DFT results

fluorinated monoclinic ZrO2(-111), with 18.0 F per nm², reaction Zr(tfac)4* → Zr vacancy + Zr(tfac)4(g) (tfac = trifluoroacetylacetonate) at a top Zr atom (originally bonded to 6 F; already out on the surface, 6.4 Å from its lattice site), in a rebuilt form of the surface, 1.33 nm² cell by r2SCAN+rVV10 (remark: not checked against measurements; a state may be metastable; crowded by its periodic images; includes a rearrangement of the surface; the surface has many rebuilt forms, and lower ones may exist; the surface is metastable, as it has a lower form) -> desorption energy of the etch product 3.24 eV